* (0001)-oriented α-Al$_{2}$O$_{3}$ with its surface hydroxylated to 15.3 bridging OH per nm², surface O atom (bonded to 2 Al, and to Al of the adsorbate; accepting an H bond from O; level with the adsorbate-free surface's top heavy atom) beside the adsorbed product of the step O-AlMe2* + H2O2 → O-AlMe(OMe)* + H2O (earlier: AlMe3 monomer binds at O-H and loses Me as CH4), coverage 0.73 per nm²: r²SCAN+rVV10 (remark: the product may have lower forms) shortest O–Al bond 1.80 Å, longest O–Al bond length 1.89 Å, O–Al bond length to the adsorbate 1.77 Å, accepted H-bond length (H···acceptor, O donor) 2.26 Å